trigonal ScMgB in P-3m1, no. 164 by DFT (r2SCAN) → mean Bader charge (Sc) 1.31 e, mean Bader charge (Mg) -0.29 e, mean Bader charge (B) -1.01 e
Sc8C3OS4 in R-3m by DFT (r2SCAN) → energy of formation -1.85 eV/atom
monoclinic Pd5TeSe8 in Cm, no. 8 by DFT (r2SCAN) → electrons per atom (filled shells, Se 4p) 4.3, band centre from the Fermi level (filled shells, Se 4p) -3.67 eV
trigonal Pt3CuAu2 in P-3m1, no. 164 by DFT (r2SCAN) → mean Bader charge (Pt) -0.16 e, mean Bader charge (Cu) 0.39 e, mean Bader charge (Au) 0.05 e